With r2SCAN+rVV10, we obtain for the cubic BAs(110)/cubic BeS(110) interface an ideal work of separation (W_sep) of 2.10 J/m², a closest atomic contact across the interface of 1.98 angstrom and a potential step due to the interface dipole of 0.954 eV.